Computed values

Formula & Space group & System & Method & Remark & Density of states within about 0.4 eV of the Fermi energy [states/eV per atom] \\
\hline
V2Sn3Te10 & C2/m & - & LDA & - & 0.682 \\
4Hb-TaS2 & - & sulfur-site nitrogen (NS) (site 1 of 2), 1 of 24 replaced & rVV10 & - & 0.550 \\
Sr2Ir4SnSb3 & C222 & - & r2SCAN & - & 0.514 \\
Ti3Cu & Pm-3n & neutral boron in an interstitial position (B_{i}), supercell of 32 atoms & r2SCAN & - & 1.038 \\
PtAg8 & I4/mmm & - & vdW-DF3-opt2 & - & 0.264 \\
Au8In3 & C2/m & indium-site silver (AgIn) (next to 11 Au and 1 In), 1 of 9 replaced & HSE12 & - & 0.222 \\
Ni3Sn7 & Im-3m & - & r²SCAN+rVV10 & doubtful & 0.483 \\
Mg2Rh2Al & P4/mbm & magnesium-site cadmium (CdMg), 1 of 12 replaced & r2SCAN & - & 0.250 \\
Ga3Al3P5Sb & P3m1 & aluminum-site silicon (SiAl) (site 1 of 3), 1 of 9 replaced & PBEsol & - & 0.169 \\
WCo2Ga & P4/mmm & neutral Ga-on-W antisite, 32-atom cell & r2SCAN & - & 0.571 \\
Ta4GaAlC2 & P-6m2 & carbon-site boron (BC), 1 of 8 replaced & PBEsol & - & 0.324 \\
Y2Ni4Ga3Si & P-4m2 & neutral antisite nickel on the gallium sublattice (NiGa) (4-fold site), supercell of 30 atoms & r2SCAN & - & 0.634 \\